Calculated properties

According to SG4, the (010) surface of TaNiGe (space group Pnma) (3.7 Å film) (remark: doubtful: it includes the strain energy of another functional's geometry) has a surface energy of 2.28 J m-2.

At the PET-OMat-S+D3(BJ) (machine-learned potential) level, Al1 As3 In2(100) (space group #5) (18.9-Å-thick slab) shows a surface energy of 0.78 J m-2.

According to r²SCAN, Al2 Ca1 Ga1(001) (space group #62) (16.9-Å-thick slab) has a surface energy of 0.93 J m-2.

At the PBEsol level, Mo2 Ta5(001) (space group #139) (11.4-Å-thick slab) shows a surface energy of 3.16 J m-2.

At the r2SCAN+rVV10 level, Al2 Cu3 Ti1(10-10) (space group #194) (10.6-Å-thick slab) shows a surface energy of 2.20 J m-2.

According to HISS, Cr2 W1(10-10) (space group #194) (4.1-Å-thick slab) (remark: doubtful: it includes the strain energy of another functional's geometry) has a surface energy of 3.71 J m-2.

According to HSE06, the (100) surface of alpha-VIr (space group Cmmm) (8.6 Å film) (remark: doubtful: it includes the strain energy of another functional's geometry) has a surface energy of 3.71 J m-2.

At the LDA level, Cu1 Ta5 W4(110) (space group #123) (9.1-Å-thick slab) (remark: doubtful: it includes the strain energy of another functional's geometry) shows a surface energy of 3.28 J m-2.